DFT results

Q: What does hybrid DFT (HSE06) give for GeO$_6$SnZn$_2$ (R3)?
A: The theoretical E$_{gap}$ is 3.4 eV.

Task: estimate the DFT (LDA) result for Sn5SSe4 (C2/m) (remark: doubtful: it includes the strain energy of another functional's geometry).
Answer: formation enthalpy -0.5 eV atom⁻¹

Task: estimate the DFT (r2SCAN) result for a sheet of CoSeBr (Pmmn) (1 layer) (remark: doubtful: it includes the strain energy of another functional's geometry).
Answer: formation enthalpy -0.5 eV atom⁻¹

Q: What does DFT (r2SCAN) give for the neutral nitrogen vacancy (VN) in Au$_2$NSr$_4$ (I4/mmm) (calculated in a cell of 35 atoms)?
A: The avg. 1NN radial relaxation around the defect (+ outward, − inward) is 0.180 Å and the largest host-atom relaxation distance is 0.366 Å.

Task: estimate the DFT-PBEsol result for an osmium-for-iron substitution (OsFe) in FeTa$_3$W$_2$ (P4/mmm) (1/4 substitution).
Answer: substitution energy E$_{sub}$ -0.6 eV

Task: estimate the DFT-PBEsol result for Au$_3$Pt(100) (I4/mmm) (thickness t = 4.1 Å).
Answer: workfunction 5.6 eV

Task: estimate the PBEsol+SOC result for BaCrCuTe$_3$ (P2$_1$/m).
Answer: largest on-site spin moment 3.125 μ_B and largest single-atom μ$_{orb}$ (magnitude) 0.026 μ_B

Q: What does rVV10 give for a free-standing 2D crystal of GaInTe$_2$ (P$\bar{3}$m1) (1L nanosheet) (remark: doubtful)?
A: The ionisation energy is 5.5 eV.